Q: What does r2SCAN give for CaInAlF6 (space group P312, No. 149)?
A: The strongest infrared line is 560 cm-1, the strongest infrared line's intensity is 938 km/mol, the total infrared intensity is 2885 km/mol and the highest polar longitudinal frequency is 635 cm-1.